Simulation summary

TiIrO₄ [I4₁md] was studied in BLYP (remark: doubtful: the average over energy may be far from the value at the Fermi level itself, and can even change the other way), where its D(E) averaged from about 0.4 eV below to about 0.4 eV above E_F equals 0.437 states/eV per atom.
Within DFT-PBEsol, N substituting for C in LaMo2Si2C [P4/mmm] (25% N) is found to have a D(E) averaged from about 0.4 eV below to about 0.4 eV above E_F of 0.525 states/eV per atom.